First-principles data

formula & symmetry & case & method & mean density of states in a window of roughly ±0.2 eV centred on EF [states/eV per atom] & spin polarization P close to the Fermi level [%] & highest spin magnetic moment among all atomic sites [μB] \\
\hline
tetragonal FeTe & P4/nmm & sheet, 4 layers & PBE+D2 & 0.704 & 25.85 & 2.200 \\